Calculated properties

DFT-r2SCAN gives tetragonal Ni4Zn3Al (P4/mmm, tetragonal) a compression modulus of 171 GPa. DFT-r2SCAN gives rhombohedral YRhIr2Ga4 (R-3m, rhombohedral) a compression modulus of 141 GPa. DFT-r2SCAN gives hexagonal Ba3Ir2NbO9 (P63/mmc, hexagonal) a compression modulus of 155 GPa. DFT-r2SCAN predicts that tetragonal La2WC2 (P42/mnm, tetragonal) has a compression modulus of 122 GPa. DFT-r2SCAN gives orthorhombic Ta6Cr5Mn (Immm, orthorhombic) a compression modulus of 212 GPa. r²SCAN+rVV10 gives trigonal W3MoTe2Se4S2 (P3m1, trigonal) a compression modulus of 52 GPa. DFT-r2SCAN gives tetragonal Ta4Co5Sb5 (I-4, tetragonal) a compression modulus of 160 GPa. DFT-r2SCAN gives orthorhombic Ba2Mg3 (Fdd2, orthorhombic) a compression modulus of 18 GPa. r²SCAN+rVV10 gives monoclinic Ba2Cd2As3 (C2/m, monoclinic) a compression modulus of 48 GPa. DFT-r2SCAN gives tetragonal BaIn (I4/mmm, tetragonal) a compression modulus of 26 GPa. DFT-r2SCAN gives orthorhombic Ni2GeSi (Pmn21, orthorhombic) a compression modulus of 164 GPa. DFT-r2SCAN gives tetragonal Pr2Ni2In (P4/mbm, tetragonal) a compression modulus of 74 GPa. DFT-r2SCAN gives SrSnF6 (R-3) a compression modulus of 3 GPa. DFT-r2SCAN gives tetragonal V8Ga (I4/mmm, tetragonal) a compression modulus of 153 GPa. r²SCAN+rVV10 predicts that monoclinic C13H5F5O2 (P21, monoclinic) has a compression modulus of 13 GPa. r²SCAN+rVV10 gives orthorhombic H2SeO3 (P212121, orthorhombic) a compression modulus of 24 GPa. DFT-r2SCAN predicts that monoclinic V4WRh (C2/m, monoclinic) has a compression modulus of 238 GPa. r²SCAN+U predicts that monoclinic TiWO4 (P2/m, monoclinic) has a compression modulus of 242 GPa. DFT-r2SCAN predicts that SrNiSiN (P4/nmm) has a compression modulus of 111 GPa. r²SCAN+rVV10 gives monoclinic BaAlSbSe4 (P21/m, monoclinic) a compression modulus of 22 GPa. DFT-r2SCAN gives tetragonal Ca2LaZn (I4/mmm, tetragonal) a compression modulus of 28 GPa. DFT-r2SCAN predicts that tetragonal SrLa4 (I4/mmm, tetragonal) has a compression modulus of 20 GPa. DFT-r2SCAN gives tetragonal Ru5AlSi4 (P4/mmm, tetragonal) a compression modulus of 266 GPa. DFT-r2SCAN gives monoclinic MgSc2HfN4 (P2/m, monoclinic) a compression modulus of 213 GPa.